First-principles data

crystal	space group	system	theory	remark	result	experimental value
CrTe(001)	Fm-3m	8.6 Å thick layer	GGA-PBE	-	electronic DOS in a window of about ±0.2 eV centered on the Fermi energy 0.367 states/eV per atom; spin polarisation of the electronic states near the Fermi level 97.03 %; largest local magnetic moment (spin contribution) 3.790 Bohr magnetons	-
VGe<sub>3</sub>	Pm-3n	-	SCAN	-	electronic DOS in a window of about ±0.4 eV centered on the Fermi energy 0.472 states/eV per atom; spin polarisation of the electronic states near the Fermi level -8.22 %; largest local magnetic moment (spin contribution) 1.818 Bohr magnetons	-
alpha-LiAlO<sub>2</sub>(11-20)	-	5.7 Å thick layer	HSE06@PBE	-	calculated band gap E<sub>g</sub> 5.2 eV	-
Sn3N4	I-43d	-	optB88-vdW	-	volume 15 Å³/atom	-
NiAs-type NiTe(11-20)	-	6.0 Å thick layer	GGA-PBEsol	-	electronic DOS in a window of about ±0.4 eV centered on the Fermi energy 0.756 states/eV per atom	-
YPtBi	R3m	neutral interstitial O atom, -1.5% biaxial (111) strain, 24-atom supercell, elemental reference states	MACE-MPA-0 (machine-learned potential)	-	formation enthalpy -1.7 eV	-
GaAl<sub>2</sub>AsSb<sub>2</sub>(010)	Imm2	6.4 Å thick layer	rSCAN	-	electron affinity 4.9 eV	-
Si<sub>2</sub>GeN<sub>4</sub>	P2<sub>1</sub>/m	neutral interstitial O atom, 28 atoms per supercell, pure elements as reference	r²SCAN	doubtful: it includes the strain energy of another functional's geometry	formation enthalpy 1.5 eV	-
TaNbWSe<sub>2</sub>S<sub>4</sub>	Cm	-	PBE+D3(BJ)	doubtful: the average over energy may be far from the value at the Fermi level itself, and can even change the other way	electronic DOS in a window of about ±0.4 eV centered on the Fermi energy 0.404 states/eV per atom	-
Cu3PTe4	I-42m	Cd substituting for Cu (site 1 of 2), 1 in 12	SevenNet-0 (machine-learned potential)	doubtful: it relaxed to a cell whose proportions differ from the given one's by over 8%	substitution energy -0.4 eV	-
GaAlPAs	P3m1	-	HSE06@PBE	-	calculated maximum gap around the Fermi energy 1.835 eV; calculated gap between the highest occupied and lowest unoccupied levels 1.835 eV	-
PtS<sub>2</sub>	P-3m1	-	PBE+D3(BJ)	-	a-axis lattice constant 3.579 angstrom; length of lattice vector c 4.668 angstrom; D<sub>calc</sub> 8.312 g/cm^3; avg. NN distance r<sub>NN</sub> 2.392 angstrom; average interlayer distance d 4.668 angstrom	a = 3.544, c = 5.029 Å (CdI2 type), density = 7.66 g/cm³ (298 K)
TeSe<sub>5</sub>	C2	-	LAK	doubtful: it includes the strain energy of another functional's geometry	enthalpy of formation 0.0 eV atom⁻¹	-
Nb<sub>3</sub>Au<sub>2</sub>(001)	I4/mmm	7.6 Å thick layer	GGA-PBEsol	-	workfunction 4.8 eV	-
Hf3NbN4	Pm-3m	S substituting for N (next to 6 Hf), 1 in 16	SCAN	-	electronic DOS in a window of about ±0.4 eV centered on the Fermi energy 0.374 states/eV per atom	-
Hg<sub>2</sub>Zn<sub>3</sub>Te<sub>3</sub>Se<sub>2</sub>	Cm	-	PET-OMat-S (machine-learned potential)	-	volume 30 Å³/atom	-